First-principles data

GaAl3SbPAs2 (space group Imm2), Imm2 order with 100% unlike pairs by HSE06 hybrid DFT → energy relative to the ordered Amm2 structure 7.300 meV/atom